InAlSb2 (Amm2), +4.5% shear strain between [100] and [010] by r2SCAN+D4 -> density of states within about 0.2 eV of the Fermi energy 0.421 states/eV per atom